Simulation summary

Compound & Space group & Case & Method & Work function [eV] \\
\hline
Co7Ni2(2-1-11) surface & P-31m & - & r2SCAN & 5.00 \\
Y4GaZrS4 & I4/m & (310) surface & PBEsol & 2.99 \\